DFT results

Ge3Sn3N8 (P-6) | r2SCAN | formation enthalpy 0.07 eV atom⁻¹
hexagonal tin selenide (SnSe) (P6$_3$/mmc) | RPBE (remark: doubtful: it includes the strain energy of another functional's geometry) | formation enthalpy -0.29 eV atom⁻¹ [expt.: SnSe (Pnma): formation enthalpy -92 kJ/mol (298 K)]
CoNi2Si6 (I4/mmm) | revPBE | formation enthalpy -0.38 eV atom⁻¹
monoclinic HfZrNb$_2$O$_8$ (Pm) | PBE | formation enthalpy -2.94 eV atom⁻¹
HfMo2Cr (P2/m) | PBE | formation enthalpy 0.15 eV atom⁻¹
hexagonal Zn$_4$InScO$_7$ (P6$_3$/mmc) | r2SCAN | formation enthalpy -2.04 eV atom⁻¹
rhombohedral ScGaZnO$_4$ (R3m) | MACE-MPA-0 (machine-learned potential) | formation enthalpy -2.47 eV atom⁻¹
trigonal HfGeSi$_2$O$_8$ (P3m1) | MACE-MPA-0 (machine-learned potential) | formation enthalpy -2.75 eV atom⁻¹
orthorhombic bismuth niobate (BiNbO$_4$) (Cmmm) | PBE+rVV10L (remark: doubtful: it includes the strain energy of another functional's geometry) | formation enthalpy -1.97 eV atom⁻¹
monoclinic CoNi$_3$Si$_4$ (Pm) | PBE | formation enthalpy -0.52 eV atom⁻¹
tetragonal LaScAl$_2$O$_6$ (I$\bar{4}$2m) | PBE | formation enthalpy -3.16 eV atom⁻¹
trigonal Ge$_2$SbGaTe$_5$ (P3m1) | rSCAN (remark: doubtful: it includes the strain energy of another functional's geometry) | formation enthalpy -0.08 eV atom⁻¹
Tl2HgBiF6 (Fm-3m) | PBEsol | formation enthalpy -1.73 eV atom⁻¹
CdSn3S4 (P4mm) | LDA | formation enthalpy -0.32 eV atom⁻¹
InAlPAs (Pmm2) | SCAN (remark: doubtful: it includes the strain energy of another functional's geometry) | formation enthalpy -0.49 eV atom⁻¹
tetragonal Zr$_4$CoAu (I422) | rev-vdW-DF2 (remark: doubtful: it includes the strain energy of another functional's geometry) | formation enthalpy -0.32 eV atom⁻¹
tetragonal SnCdO$_2$ (P4/nmm) | LDA | formation enthalpy -1.28 eV atom⁻¹
Ba2SbTaO6 (P4/mmm) | PBE | formation enthalpy -2.42 eV atom⁻¹
rhombohedral Cd$_2$SeTe (R3m) | PBEsol | formation enthalpy -0.45 eV atom⁻¹
Ta2I2F11 (C2) | r²SCAN+D3(BJ) | formation enthalpy -2.92 eV atom⁻¹
monoclinic H$_{12}$CrN$_4$Cl$_2$I (C2/m) | PBEsol | formation enthalpy -0.66 eV atom⁻¹
CuAgB2H8 (P3m1) | PET-MAD-S 1.6 (machine-learned potential) | formation enthalpy 0.18 eV atom⁻¹
delta-niobium nitride | RPBE | formation enthalpy -1.00 eV atom⁻¹ [expt.: NbN (phase not stated): formation enthalpy -235.1 kJ/mol (298 K)]
orthorhombic RuNiCu$_2$ (Pmm2) | PBE | formation enthalpy 0.16 eV atom⁻¹